Simulation summary

* HfIrRhSn (#119), point defect Ta<sub>Hf</sub>, substitution level 1/8: HSE06 DOS within ~0.4 eV of E<sub>F</sub> 0.299 states/eV per atom
* Ni<sub>9</sub>YZr<sub>2</sub> (#123), neutral point defect V<sub>Ni</sub> (site 4 of 4), cell size N<sub>atoms</sub> = 48: r²SCAN (remark: doubtful) DOS within ~0.4 eV of E<sub>F</sub> 0.423 states/eV per atom
* Pd7In (Fm-3m): LDA DOS within ~0.4 eV of E<sub>F</sub> 1.148 states/eV per atom
* Y6PdIn2 (P-62m), Zr substituting for Y (14-fold site), 1 in 18: HSE06 DOS within ~0.4 eV of E<sub>F</sub> 1.003 states/eV per atom
* Ti3Te2Se2 (Pm), Br substituting for Se (site 2 of 4), 25% Br: revTPSS DOS within ~0.4 eV of E<sub>F</sub> 0.699 states/eV per atom
* cubic Br<sub>6</sub>K<sub>2</sub>Os, neutral point defect H<sub>i</sub>, cell size N<sub>atoms</sub> = 36: r²SCAN DOS within ~0.4 eV of E<sub>F</sub> 0.371 states/eV per atom, near-E<sub>F</sub> spin polarization -99.02 %, net spin magnetic moment per cell 9 Bohr magnetons, maximum site-projected spin moment 1.568 Bohr magnetons
* Pt9Pd2Au (P4/mmm): PBEsol DOS within ~0.4 eV of E<sub>F</sub> 1.470 states/eV per atom
* AgBa<sub>2</sub>In<sub>2</sub> (#12), point defect Tl<sub>In</sub> (3-fold site), substitution level 1/12: HISS DOS within ~0.4 eV of E<sub>F</sub> 0.452 states/eV per atom